First-principles data

Compound; Space group; System; Method; Remark; Lowest principal value of the saddle's elastic dipole less the ground state's orientation average (positive if it expands the crystal) [eV]; Middle principal value of the saddle's elastic dipole less the ground state's orientation average (positive if it expands the crystal) [eV]; Highest principal value of the saddle's elastic dipole less the ground state's orientation average (positive if it expands the crystal) [eV]
zircon (ZrSiO4); -; Cl interstitial migration, path: the lowest for long-range travel along one line, charge +1; HSE06; "a rival form or path lies close; not checked against measurements"; -6.6; 0.4; 19.3
cubic boron arsenide; -; Hf interstitial migration, path: the lowest for long-range travel, charge +2; PBEsol; not checked against measurements; -19.6; -0.8; 28.3
BN (boron nitride); F-43m; Br interstitial migration, path: the lowest for long-range travel, charge -1; PBEsol; "a rival form or path lies close; not checked against measurements"; -13.1; -7.0; 10.3
rock-salt tantalum carbide; -; B–vacancy pair moving on the C sublattice, path: the lowest for long-range travel; r2SCAN; "a rival form or path lies close; not checked against measurements"; -2.0; 3.2; 23.4
alpha-calcium fluoride; -; Ni interstitial migration, path: the lowest for long-range travel, charge 0; r2SCAN; not checked against measurements; -7.6; -5.4; -2.3
zinc-blende gallium phosphide; -; B interstitial migration, path: the lowest for long-range travel, charge -1; r2SCAN; "a rival form or path lies close; not checked against measurements"; -6.2; -0.1; 12.0
sphalerite (zinc sulfide); -; Sn–vacancy pair moving on the Zn sublattice, path: the lowest for long-range travel, charge 0; HSE06; "a rival form or path lies close; not checked against measurements"; -1.2; 3.1; 5.0
cubic indium phosphide; F-43m; Be interstitial migration, path: the lowest for long-range travel, charge +2; r2SCAN; "a rival form or path lies close; this method missed its lab check"; -3.7; -2.8; 4.4
Nb (niobium); Im-3m; In–vacancy pair moving on the Nb sublattice, path: the lowest for long-range travel; PBEsol; "a rival form or path lies close; this method missed its lab check"; -4.0; 2.0; 2.3
theta-alumina; -; Br interstitial migration, path: the lowest for long-range travel along one line, charge +1; HSE06; not checked against measurements; -11.6; 4.9; 10.9